Calculated properties

Measurements on ZnO (P63mc) find a density of 5.61 g/cm³ (theoretical density). hybrid DFT (HSE06) gives ZnO in P31m a density of 5.33 g/cm³ and an energy above competing phases of 71 meV/atom.

r2SCAN+rVV10 predicts that a (0 0 1) slab of triclinic Cs<sub>2</sub>C<sub>14</sub>Te<sub>3</sub> in P-1 has a surface energy of 0.11 J/m2.

r2SCAN+U+rVV10 gives monoclinic sodium copper oxide NaCuO<sub>2</sub> in C2/m an energy of formation of -1.14 eV/atom.

DFT (r2SCAN) gives orthorhombic sodium titanium vanadium oxide NaTiVO<sub>4</sub> in Pnma a net moment of 0.00 μB/atom.

hybrid DFT (HSE06) gives trigonal Na<sub>3</sub>Ga<sub>3</sub>WO<sub>6</sub>(AsO<sub>4</sub>)<sub>2</sub> in P321 a computed band gap of 4.73 eV.

DFT (r2SCAN) predicts that the (11-21) surface of Fe7Co2 in P-3m1 has a surface energy of 2.79 J/m2.

RPBE predicts that a (0 0 1) slab of triclinic barium gallium oxide Ba<sub>32</sub>Ga<sub>12</sub>O in P-1 (remark: relaxed again to a volume 12% larger than its try's) has an adsorption energy of N by RPBE of -1.22 eV.

r2SCAN+rVV10 predicts that orthorhombic potassium lead chloride KPbCl<sub>3</sub> in Pnma has a density of 3.82 g/cm³ and a cohesive energy of 3.37 eV/atom.

DFT (r2SCAN) predicts that tetragonal ZrSiN in P4/nmm has a computed band gap of 0.00 eV.

the study of adsorption in HSE06+D4 (starting from r2SCAN's structures) predicts that a (1 2 -1) slab of triclinic silver copper tin telluride AgCuSn<sub>5</sub>Te<sub>7</sub> in P1 has an adsorption energy of H by HSE06+D4 of 0.04 eV.

hybrid DFT (HSE06) predicts that rhombohedral Mg<sub>2</sub>GaSbO<sub>6</sub> in R3 has a volume of 10.5 Å³/atom.

DFT (r2SCAN) gives the (100) surface of Ca2Cu2Al in Immm a work function of 2.18 eV.

DFT (r2SCAN) gives a (1 0 -2) slab of monoclinic iron cobalt silicide FeCoSi<sub>2</sub> in P2<sub>1</sub> a work function of 4.74 eV.

HSE06+D3 gives rhombohedral PtOsP<sub>8</sub>F<sub>24</sub> in R3m a computed band gap with spin-orbit coupling of 2.16 eV, a density of 3.33 g/cm³ and an energy above competing phases of 98 meV/atom.

r2SCAN+U predicts that triclinic nickel iron titanium oxide NiFeTi<sub>2</sub>O<sub>6</sub> in P-1 has a shear modulus of 68 GPa and a Young's modulus of 183 GPa.

Experiment gives As2O4 (phase not stated) a formation enthalpy of -734.8 kJ/mol (298 K). r2SCAN+rVV10 predicts that monoclinic AsO<sub>2</sub> in P2<sub>1</sub> has an energy of formation of -1.23 eV/atom.

DFT (r2SCAN) predicts that MgCd3Te4 in I-42m has an energy of formation of -0.69 eV/atom.

DFT (r2SCAN) predicts that a (1 1 2) slab of tetragonal Ta-Ni-Be compound TaNi<sub>5</sub>Be<sub>2</sub> in P4/nmm (spin polarisation off) has a work function of 4.55 eV.

r2SCAN+rVV10 predicts that trigonal AlZr<sub>3</sub>Ge<sub>2</sub>Te<sub>3</sub> in P3m1 has a net moment of 0.00 μB/atom.

an optimally tuned hybrid (PBE-based, with a spin-orbit correction) gives monoclinic magnesium scandium indium sulfide Mg<sub>4</sub>Sc<sub>5</sub>In<sub>3</sub>S<sub>16</sub> in P2 a computed excess of the least direct gap over the band gap, by the optimally tuned hybrid of 0.00 eV.

DFT (r2SCAN) predicts that monoclinic TiSi<sub>2</sub>O<sub>6</sub> in C2 has a density of 2.58 g/cm³, an energy above competing phases of 53 meV/atom and a cohesive energy of 6.52 eV/atom.

DFT (r2SCAN) gives orthorhombic titanium thallium boride TiTlB in Cmcm a net moment of 0.00 μB/atom.

an optimally tuned hybrid (PBE-based) gives tetragonal CsRaBiTeO<sub>6</sub> in P4<sub>2</sub>/mmc a tuned share of exact exchange at short range of 22.8 % and a spread of the Wannier function that it's tuned on of 1.02 Å².

DFT (r2SCAN) predicts that a (1 1 1) slab of orthorhombic tungsten aluminum silicide WAlSi in Fdd2 has a surface energy of 2.26 J/m2.